Computed values

At the DFT-PBE level, MnVCS in P3m1 (+2.4% biaxial strain in the (0001) plane) shows a density of states within about 0.2 eV of the Fermi level of 0.666 states/eV per atom, a spin polarisation near the Fermi level of -22.93 % and a largest spin moment on one atom of 2.314 μB.
At the DFT-PBEsol level, TiSi in Cmmm (+0.5% biaxial strain in the (010) plane) shows a density of states within about 0.2 eV of the Fermi level of 0.535 states/eV per atom, a mean Fermi velocity of 4.447 10⁵ m/s, an energy relative to the unstrained cell of 0.296 meV/atom and a mean in-plane stress, positive in tension of 1.103 GPa.
According to DFT-PBE, CoCu in Pmmn has a density of states within about 0.2 eV of the Fermi level of 0.860 states/eV per atom, a mean Fermi velocity of 3.128 10⁵ m/s, a spin polarisation near the Fermi level of -61.52 % and a largest spin moment on one atom of 1.541 μB.
At the DFT-r2SCAN level, PtAl2 in Fm-3m (on the lattice of PtIn2) shows a density of states within about 0.2 eV of the Fermi level of 0.436 states/eV per atom and a mean Fermi velocity of 9.720 10⁵ m/s.
At the DFT-r2SCAN level, MgCdCu2O4 in No. 6 shows a density of states within about 0.2 eV of the Fermi level of 0.334 states/eV per atom, a spin polarisation near the Fermi level of -99.80 % and a largest spin moment on one atom of 0.672 μB.
At the DFT-r2SCAN level, W shows a density of states within about 0.2 eV of the Fermi level of 0.392 states/eV per atom, a mean Fermi velocity of 8.519 10⁵ m/s, a shear modulus (Hill average) of 160.4 GPa, a Young's modulus (Hill average) of 412.4 GPa, an elastic constant C11 of 552.0 GPa and an elastic constant C12 of 204.4 GPa. When it is measured, the shear modulus is 160 GPa (298 K, annealed), the Young's modulus is 407 GPa (bcc, 293 K), the C11 is 523.3 GPa (single crystal, 300 K, adiabatic) and the C12 is 199 GPa (single crystal, 298 K).
According to DFT (LDA), CuSnO2 in P4mm has a density of states within about 0.2 eV of the Fermi level of 0.431 states/eV per atom and a mean Fermi velocity of 3.379 10⁵ m/s.
According to rSCAN, SnSi3C2Ge2 in No. 25 (under biaxial strain of +2.4% in the (001) plane, other dimensions fixed) has a density of states within about 0.2 eV of the Fermi level of 0.254 states/eV per atom.
At the BLYP level, RuIr2Co in No. 12 (under biaxial strain of +1.6% in the (001) plane, other dimensions fixed) shows a density of states within about 0.2 eV of the Fermi level of 1.219 states/eV per atom, a mean Fermi velocity of 4.083 10⁵ m/s, a spin polarisation near the Fermi level of -9.24 % and a largest spin moment on one atom of 1.239 μB.
According to DFT (LDA), TiTaNb2N4 in No. 156 (+3% (0001) biaxial strain) has a density of states within about 0.2 eV of the Fermi level of 0.333 states/eV per atom.
At the DFT-r2SCAN level, In5N2Sb3 in I-4m2 (+1.6% biaxial strain in the (001) plane) shows a density of states within about 0.2 eV of the Fermi level of 0.314 states/eV per atom.
According to DFT-PBEsol, Si5C3Ge2 in No. 160 has a density of states within about 0.2 eV of the Fermi level of 0.211 states/eV per atom.
At the DFT-PBE level, In2CuSn in P4/mmm shows a density of states within about 0.2 eV of the Fermi level of 0.438 states/eV per atom and a mean Fermi velocity of 8.027 10⁵ m/s.
According to optB88-vdW, SnZn4SSe4 in No. 12 has a density of states within about 0.2 eV of the Fermi level of 0.075 states/eV per atom.
At the DFT-PBEsol level, rock-salt VC in Fm-3m shows a density of states within about 0.2 eV of the Fermi level of 0.541 states/eV per atom and a mean Fermi velocity of 4.845 10⁵ m/s.
According to TPSS, TiCoAl4 in No. 166 has a density of states within about 0.2 eV of the Fermi level of 0.795 states/eV per atom.
According to PBE+D3(BJ), ReSSe in P-3m1 (+3% biaxial strain in the (0001) plane) has a density of states within about 0.2 eV of the Fermi level of 0.714 states/eV per atom, an energy relative to the unstrained cell of 8.108 meV/atom and a mean in-plane stress, positive in tension of 2.679 GPa.
According to DFT-PBE, NbMoO5 in No. 107 has a density of states within about 0.2 eV of the Fermi level of 0.292 states/eV per atom.
At the DFT-PBE level, Ba2PSbS6 in No. 225 shows a density of states within about 0.2 eV of the Fermi level of 0.430 states/eV per atom.
At the DFT (LDA) level, AgTaNbMo3 in No. 35 shows a density of states within about 0.2 eV of the Fermi level of 0.775 states/eV per atom.
At the vdW-DF-C09 level, PbSi2 in C2/m shows a density of states within about 0.2 eV of the Fermi level of 0.097 states/eV per atom.
At the r²SCAN+D3(BJ)-ATM level, Nb4TiCN4 in No. 160 (5 GPa) shows a density of states within about 0.2 eV of the Fermi level of 0.413 states/eV per atom.
At the PBE+D4 level, Mg7Li in No. 187 (-0.5% (0001) biaxial strain) shows a density of states within about 0.2 eV of the Fermi level of 0.389 states/eV per atom, an energy relative to the unstrained cell of 0.303 meV/atom and a mean in-plane stress, positive in tension of -0.415 GPa.
According to DFT-PBEsol, HfNb2N3 in No. 139 (+1% [001] uniaxial strain) has a density of states within about 0.2 eV of the Fermi level of 0.364 states/eV per atom, an energy relative to the unstrained cell of 1.682 meV/atom and a uniaxial stress, positive in tension of 5.192 GPa.
According to DFT-PBE, CuSn4 in Ccce (remark: doubtful) has a density of states within about 0.2 eV of the Fermi level of 0.429 states/eV per atom.
At the DFT-r2SCAN level, Zr4MoC5 in R-3m (+1.6% uniaxial strain along [0001]) shows a density of states within about 0.2 eV of the Fermi level of 0.213 states/eV per atom, an energy relative to the unstrained cell of 3.886 meV/atom and a uniaxial stress, positive in tension of 6.506 GPa.
According to DFT-r2SCAN, Na6GeS in P-6m2 has a density of states within about 0.2 eV of the Fermi level of 0.229 states/eV per atom.
At the DFT-PBEsol level, a 2D form of CoI2 (at the lattice parameters of FeI2) (remark: doubtful) shows a density of states within about 0.2 eV of the Fermi level of 0.984 states/eV per atom.
At the DFT (LDA) level, hcp Ag in No. 194 (+1.5% (11-20) biaxial strain) shows a density of states within about 0.2 eV of the Fermi level of 0.292 states/eV per atom and a mean Fermi velocity of 13.12 10⁵ m/s.
At the DFT-PBEsol level, Cd2Bi in No. 194 (remark: doubtful) shows a density of states within about 0.2 eV of the Fermi level of 0.505 states/eV per atom.
At the DFT-r2SCAN level, CoPt3GeSi3 in No. 6 (+1.5% [100] uniaxial strain) shows a density of states within about 0.2 eV of the Fermi level of 0.279 states/eV per atom.
According to DFT (LDA), Pt2Ni2SiGe3 in Pm has a density of states within about 0.2 eV of the Fermi level of 0.361 states/eV per atom.